First-principles data

r2SCAN meta-GGA predicts that tetragonal Co2HfSi2 (I4/mmm, No. 139) has a bulk modulus K of 207 GPa.